r2SCAN predicts that the (001) surface of ScTi9N9 (space group P-1) (ending in half a plane of N over 2 Ti) has an azimuthally averaged tensile surface stress of 0.8 N/m.
r2SCAN gives the (11-1) surface of monoclinic MoO2 (space group P21/c) (ending in O over O and Mo4O4) an azimuthally averaged tensile surface stress of 0.3 N/m.
r2SCAN+rVV10 gives the (100) Hg₂MgSe₃ surface (space group Imm2) (top layer Hg2MgSe3, then Hg2MgSe3) an azimuthally averaged tensile surface stress of 0.3 N/m.
r2SCAN gives the (001) GePtY surface (space group Pnma) (top layer PtGe, then Y) an azimuthally averaged tensile surface stress of 1.9 N/m.
r2SCAN+rVV10 predicts that the (101) BeSb₂Sn surface (space group I-42d) (top layer half a plane of Sb, then Be) has an azimuthally averaged tensile surface stress of 2.0 N/m.
r2SCAN gives the (11-20) Mg₂Rh₃Te surface (space group P-3m1) (top layer Mg₂Rh₃Te, then Mg₂Rh₃Te) an azimuthally averaged tensile surface stress of 2.8 N/m.
r2SCAN gives the (10-10) Al₅Ir₂ surface (space group P6₃/mmc) (top layer half a plane of Al, then Al) an azimuthally averaged tensile surface stress of 2.6 N/m.
r2SCAN predicts that the (10-10) surface of hexagonal FeGe (space group P6/mmm) (ending in half a plane of FeGe over Ge) has an azimuthally averaged tensile surface stress of 1.3 N/m.
r2SCAN gives the (131) surface of ThReB4 (space group Cmmm) (ending in 2 B over ReB) an azimuthally averaged tensile surface stress of 3.6 N/m.
r2SCAN predicts that the (010) Cd₃Er surface (space group Cmcm) (top layer 2 Cd, then Er) has an azimuthally averaged tensile surface stress of 0.7 N/m.
r2SCAN gives the (100) Cr3Si-type Mo₃Si surface (top layer half a plane of Mo, then Mo₂Si) an azimuthally averaged tensile surface stress of 2.2 N/m.
r2SCAN+rVV10 gives the (110) Bi₂Ca surface (space group Cmcm) (top layer Ca, then Bi) an azimuthally averaged tensile surface stress of 0.5 N/m.
r2SCAN+U predicts that the (110) CoF₆NaRb₂ surface (space group Immm) (top layer half a plane of Rb, then F) has an azimuthally averaged tensile surface stress of 0.4 N/m.
r2SCAN gives the (101) MnP-type GePt surface (top layer Ge, then Ge and 2 Pt) an azimuthally averaged tensile surface stress of 3.3 N/m.
r2SCAN gives the (010) CoSb2-type P₂Rh surface (top layer P, then Rh) an azimuthally averaged tensile surface stress of 0.4 N/m.
r2SCAN predicts that the (121) Ba₃In₄Sn₄ surface (space group Immm) (top layer In, then Sn) has an azimuthally averaged tensile surface stress of 1.0 N/m.
r2SCAN predicts that the (001) Au₂Ba₈PtRh surface (space group P2/m) (top layer half a plane of Au, then 2 Ba) has an azimuthally averaged tensile surface stress of -0.1 N/m.
r2SCAN gives the (10-10) Li₂Pd surface (space group P6/mmm) (top layer Li, then Pd) an azimuthally averaged tensile surface stress of 1.3 N/m.
r2SCAN+rVV10 gives the (11-20) Bi₅HfLa₃ surface (space group P6₃/mcm) (top layer La, then Bi, 2 La, 2 Bi and Hf₂Bi₄) an azimuthally averaged tensile surface stress of 0.7 N/m.
r2SCAN gives the (110) Al₈Cr₄Lu surface (space group I4/mmm) (top layer half a plane of Cr, then 2 Al) an azimuthally averaged tensile surface stress of 1.4 N/m.
r2SCAN gives the (001) AlGe₆Pr₂ surface (space group C2/m) (top layer 4 Ge, then Al) an azimuthally averaged tensile surface stress of 1.3 N/m.
r2SCAN predicts that the (001) TiO(SO₄)·H₂O surface (space group P2₁2₁2₁) (top layer O, then OH) has an azimuthally averaged tensile surface stress of 0.8 N/m.
r2SCAN gives the (110) Ga₅Pd surface (space group I4/mcm) (top layer half a plane of Ga, then Ga) an azimuthally averaged tensile surface stress of 1.6 N/m.
r2SCAN+rVV10 gives the (100) F₄Te surface (space group P2₁2₁2₁) (top layer F, then F (out of TeF), F, Te (out of TeF), F and F) an azimuthally averaged tensile surface stress of 0.1 N/m.
r2SCAN predicts that the (110) Cu3Au-type MnNi₃ surface (top layer half a plane of Ni, then MnNi) has an azimuthally averaged tensile surface stress of 1.4 N/m.
r2SCAN predicts that the (001) surface of BaPd2S4 (space group P21/m) (ending in half a plane of Ba2S2 over S) has an azimuthally averaged tensile surface stress of 0.7 N/m.
r2SCAN+rVV10 predicts that the (100) Cl₄STl₆ surface (space group P4/mnc) (top layer Tl (out of TlCl₂), then 2 Cl (out of TlCl₂) and Tl) has an azimuthally averaged tensile surface stress of -0.3 N/m.
r2SCAN gives the (10-10) B₄W surface (space group P6₃/mmc) (top layer B4W, then B4W) an azimuthally averaged tensile surface stress of 1.5 N/m.
r2SCAN gives the (010) AgBHg₂S₄ surface (space group Pmn2₁) (top layer 2 S, then 2 Hg) an azimuthally averaged tensile surface stress of 0.3 N/m.
r2SCAN predicts that the (001) surface of Sr2PtIn2 (space group C2/m) (ending in In over Sr) has an azimuthally averaged tensile surface stress of 0.0 N/m.
r2SCAN predicts that the (10-11) Ag₃F₄ surface (space group P6₃/m) (top layer AgF₂, then Ag) has an azimuthally averaged tensile surface stress of 0.5 N/m.
r2SCAN+rVV10 gives the (131) surface of BaPdSb2 (space group Cmcm) (ending in Pd over Sb) an azimuthally averaged tensile surface stress of 0.6 N/m.